Computed values

We ran HSE06 on a (1 0 0)-oriented surface of DyAlO3 perovskite (outermost layer 2 O, subsurface Dy, from the bulk band edges) (remark: 4f levels left out) and found that its ionisation energy is 7.83 eV.